## BaCu2(BO3)2 (I4/mcm)
DFT-r2SCAN results
net magnetic moment: 0.00 μB per atom

## Cs3Fe2Cl9 (P-3m1), element: Fe
r2SCAN+U+V (U and V by linear response) results
largest moment of an atom by r2SCAN+U+V: 4.04 μB